Task: estimate the r2SCAN+U result for pseudobrookite-type cobalt dititanate (species: H2O).
Answer: energy released on H2O uptake 0.64 eV per molecule and first-step gravimetric H2O capacity 0.00 %

Task: estimate the r2SCAN result for BaCa2(CO3)2F2 (Cmcm, No. 63) (species: H2O).
Answer: energy released on H2O uptake 0.65 eV per molecule and first-step gravimetric H2O capacity 0.00 %